{"formula": "Fe3B7O13Cl", "sg": "R3c", "xc": "r2SCAN+U shifted to the HSE06 gap", "long-wavelength refractive index": 1.74, "ε_inf": 3.03, "refractive index n (λ = 589 nm)": 1.76, "long-wavelength birefringence": 0.022, "birefringence (λ = 589 nm)": 0.023, "Abbe number": 58, "expt.": "refractive index 1.731 (congolite, at 589 nm, along c)"}
{"formula": "LaVS3", "sg": "Pnma", "xc": "r2SCAN shifted to the HSE06 gap", "long-wavelength refractive index": 3.22, "ε_inf": 10.3, "refractive index n (λ = 589 nm)": 2.62, "long-wavelength birefringence": 0.236, "birefringence (λ = 589 nm)": 0.934, "photon energy hν at the 1 per micron onset of direct absorption [eV]": 1.05}
{"formula": "C18H36Cl4N8O6Pt", "sg": "P-1", "xc": "r2SCAN+rVV10 shifted to the HSE06 gap", "long-wavelength refractive index": 1.73, "ε_inf": 3.00, "refractive index n (λ = 589 nm)": 1.78, "long-wavelength birefringence": 0.174, "birefringence (λ = 589 nm)": 0.209, "Abbe number": 21}
{"formula": "C22H24O4S2", "sg": "P-1", "xc": "r2SCAN+rVV10 shifted to the HSE06 gap", "long-wavelength refractive index": 1.76, "ε_inf": 3.11, "refractive index n (λ = 589 nm)": 1.81, "long-wavelength birefringence": 0.243, "birefringence (λ = 589 nm)": 0.283, "Abbe number": 20}
{"formula": "Sc2O3", "sg": "Pna2_1", "xc": "r2SCAN shifted to the HSE06 gap", "long-wavelength refractive index": 1.96, "ε_inf": 3.85, "refractive index n (λ = 589 nm)": 2.00, "long-wavelength birefringence": 0.052, "birefringence (λ = 589 nm)": 0.055, "Abbe number": 40, "expt.": "Sc2O3 (Ia-3): electronic permittivity 4 (square of refractive index); Sc2O3 (phase not stated): refractive index 1.994 (at 589 nm, only one index listed)"}
{"formula": "RbKUS4", "sg": "Cmcm", "xc": "r2SCAN shifted to the HSE06 gap + SOC", "long-wavelength refractive index": 2.62, "ε_inf": 6.87, "refractive index n (λ = 589 nm)": 2.66, "long-wavelength birefringence": 0.306, "birefringence (λ = 589 nm)": 0.260, "photon energy hν at the 1 per micron onset of direct absorption [eV]": 1.18}
{"formula": "Cs4PrAc3O8", "sg": "R-3m", "xc": "r2SCAN shifted to the HSE06 gap", "long-wavelength refractive index": 1.90, "ε_inf": 3.59, "refractive index n (λ = 589 nm)": 1.93, "long-wavelength birefringence": 0.052, "birefringence (λ = 589 nm)": 0.056, "Abbe number": 34}
{"formula": "ThAg2P2", "sg": "P-3m1", "xc": "r2SCAN shifted to the HSE06 gap", "long-wavelength refractive index": 3.75, "ε_inf": 14.0, "refractive index n (λ = 589 nm)": 5.64, "long-wavelength birefringence": 0.156, "birefringence (λ = 589 nm)": 0.369, "photon energy hν at the 1 per micron onset of direct absorption [eV]": 1.80}
{"formula": "γ-MnO(OH)", "xc": "r2SCAN+U shifted to the HSE06 gap", "long-wavelength refractive index": 2.10, "ε_inf": 4.39, "refractive index n (λ = 589 nm)": 2.18, "long-wavelength birefringence": 0.258, "birefringence (λ = 589 nm)": 0.283, "Abbe number": 16, "expt.": "refractive index 2.25 (manganite, at 589 nm), size of the birefringence 0.28 (manganite, at 589 nm)"}
{"formula": "Cs2RbGdF6", "sg": "Fm-3m", "xc": "r2SCAN shifted to the HSE06 gap", "long-wavelength refractive index": 1.46, "ε_inf": 2.12, "refractive index n (λ = 589 nm)": 1.46, "Abbe number": 91, "photon energy hν at the 1 per micron onset of direct absorption [eV]": 8.82, "calculated excess of the optical onset over the energy gap [eV]": 0.99}
{"formula": "AgFeF4", "sg": "Pmna", "xc": "r2SCAN+U shifted to the HSE06 gap", "long-wavelength refractive index": 1.68, "ε_inf": 2.82, "refractive index n (λ = 589 nm)": 1.72, "long-wavelength birefringence": 0.100, "birefringence (λ = 589 nm)": 0.130, "Abbe number": 18}
{"formula": "C11H10Cl2N4OZn", "sg": "Fdd2", "xc": "r2SCAN+rVV10 shifted to the HSE06 gap", "long-wavelength refractive index": 1.72, "ε_inf": 2.96, "refractive index n (λ = 589 nm)": 1.76, "long-wavelength birefringence": 0.036, "birefringence (λ = 589 nm)": 0.052, "Abbe number": 24}
{"formula": "TlCaPuBr6", "sg": "P-31c", "xc": "r2SCAN+rVV10 shifted to the HSE06 gap", "long-wavelength refractive index": 1.77, "ε_inf": 3.15, "refractive index n (λ = 589 nm)": 1.81, "long-wavelength birefringence": 0.022, "birefringence (λ = 589 nm)": 0.023, "Abbe number": 36}
{"formula": "Nb2F5", "sg": "Im-3m", "xc": "r2SCAN shifted to the HSE06 gap", "long-wavelength refractive index": 2.47, "ε_inf": 6.08, "refractive index n (λ = 589 nm)": 1.64, "photon energy hν at the 1 per micron onset of direct absorption [eV]": 1.84, "calculated excess of the optical onset over the energy gap [eV]": 0.92, "photon energy hν at the 10 per micron onset of direct absorption [eV]": 1.84}
{"formula": "KYbBr3", "sg": "Cm", "xc": "r2SCAN+rVV10 shifted to the HSE06 gap", "long-wavelength refractive index": 1.70, "ε_inf": 2.90, "refractive index n (λ = 589 nm)": 1.75, "long-wavelength birefringence": 0.007, "birefringence (λ = 589 nm)": 0.009, "photon energy hν at the 1 per micron onset of direct absorption [eV]": 3.46}
{"formula": "MgTaVO6", "sg": "P4_2nm", "xc": "r2SCAN shifted to the HSE06 gap", "long-wavelength refractive index": 2.51, "ε_inf": 6.28, "refractive index n (λ = 589 nm)": 2.76, "long-wavelength birefringence": 0.060, "birefringence (λ = 589 nm)": 0.033, "photon energy hν at the 1 per micron onset of direct absorption [eV]": 2.69}
{"formula": "CsTl3Cl4", "sg": "Cmmm", "xc": "r2SCAN+rVV10 shifted to the HSE06 gap", "long-wavelength refractive index": 1.94, "ε_inf": 3.75, "refractive index n (λ = 589 nm)": 2.00, "long-wavelength birefringence": 0.004, "birefringence (λ = 589 nm)": 0.005, "Abbe number": 20}
{"formula": "K2PdBr4Cl2", "sg": "C2/m", "xc": "r2SCAN+rVV10 shifted to the HSE06 gap", "long-wavelength refractive index": 2.28, "ε_inf": 5.20, "refractive index n (λ = 589 nm)": 2.92, "long-wavelength birefringence": 0.224, "birefringence (λ = 589 nm)": 0.638, "photon energy hν at the 1 per micron onset of direct absorption [eV]": 2.03}
{"formula": "cubic CsPbBr3", "xc": "r2SCAN shifted to the HSE06 gap + SOC", "long-wavelength refractive index": 2.21, "ε_inf": 4.90, "refractive index n (λ = 589 nm)": 2.40, "photon energy hν at the 1 per micron onset of direct absorption [eV]": 0.97, "calculated excess of the optical onset over the energy gap [eV]": 0.12, "photon energy hν at the 10 per micron onset of direct absorption [eV]": 2.43}
{"formula": "Tl3NdTm2Se6", "sg": "C2/m", "xc": "r2SCAN+rVV10 shifted to the HSE06 gap", "long-wavelength refractive index": 2.74, "ε_inf": 7.52, "refractive index n (λ = 589 nm)": 3.00, "long-wavelength birefringence": 0.088, "birefringence (λ = 589 nm)": 0.113, "photon energy hν at the 1 per micron onset of direct absorption [eV]": 2.81}
{"formula": "AgGa(IO3)4", "sg": "P-1", "xc": "r2SCAN+rVV10 shifted to the HSE06 gap", "long-wavelength refractive index": 2.08, "ε_inf": 4.34, "refractive index n (λ = 589 nm)": 2.14, "long-wavelength birefringence": 0.152, "birefringence (λ = 589 nm)": 0.169, "Abbe number": 25}
{"formula": "LiBaNiF6", "sg": "Cc", "xc": "r2SCAN+U shifted to the HSE06 gap", "long-wavelength refractive index": 1.54, "ε_inf": 2.37, "refractive index n (λ = 589 nm)": 1.56, "long-wavelength birefringence": 0.048, "birefringence (λ = 589 nm)": 0.054, "Abbe number": 26}
{"formula": "KTlSO4", "sg": "P2_1/m", "xc": "r2SCAN shifted to the HSE06 gap", "long-wavelength refractive index": 1.69, "ε_inf": 2.84, "refractive index n (λ = 589 nm)": 1.71, "long-wavelength birefringence": 0.015, "birefringence (λ = 589 nm)": 0.017, "Abbe number": 41}
{"formula": "scheelite-type ScVO4", "xc": "r2SCAN shifted to the HSE06 gap", "long-wavelength refractive index": 2.32, "ε_inf": 5.38, "refractive index n (λ = 589 nm)": 2.41, "long-wavelength birefringence": 0.177, "birefringence (λ = 589 nm)": 0.200, "Abbe number": 21}